Simulation summary

We ran a collision-limit estimate on r2SCAN-D4//PBE0-D3(BJ) on the gas-phase reaction Al(NCO)3 → Al(NCO)2 + NCO (remark: not checked against measurements) and found that its upper bound on log10(k∞/s⁻¹) at 200 °C is -35.8, its upper bound on log10(k∞/s⁻¹) at 300 °C is -26.2 and its upper bound on log10(k∞/s⁻¹) at 400 °C is -19.5.
We ran a collision-limit estimate on ωB97M-V//PBE0-D3(BJ) on the gas-phase reaction Mo(NtBu)2(NH2)2 → Mo(NtBu)2(NH2) + NH2 (remark: not checked against measurements) and found that its upper bound on log10(k∞/s⁻¹) at 200 °C is -19.5, its upper bound on log10(k∞/s⁻¹) at 300 °C is -12.9 and its upper bound on log10(k∞/s⁻¹) at 400 °C is -8.2.
We ran a collision-limit estimate on ωB97M(2)//PBE0-D3(BJ) on the gas-phase reaction GaCl2(StBu) → GaCl2 + StBu (remark: not checked against measurements) and found that its upper bound on log10(k∞/s⁻¹) at 200 °C is -16.8, its upper bound on log10(k∞/s⁻¹) at 300 °C is -10.4 and its upper bound on log10(k∞/s⁻¹) at 400 °C is -6.0.
We ran a collision-limit estimate on ωB97M(2)//PBE0-D3(BJ) on the gas-phase reaction SbCl3(SMe2) → SbCl3 + Me2S (remark: not checked against measurements; at the collision or kT/h limit) and found that its upper bound on log10(k∞/s⁻¹) at 200 °C is 13.0.